We ran PBEsol on gamma-TiH (space group P42/mmc) (+1.2% biaxial strain in the (001) plane) (remark: without LO-TO splitting) and found that its highest optical phonon frequency at Γ is 1441 cm⁻¹.
We ran PBEsol on ScNi$_3$ (space group Pm$\bar{3}$m, #221) (in the ScPd$_3$ lattice) and found that its average nearest-neighbor distance is 2.789 Å and its average distance from the Ni site to its 12 nearest neighbors is 2.789 Å.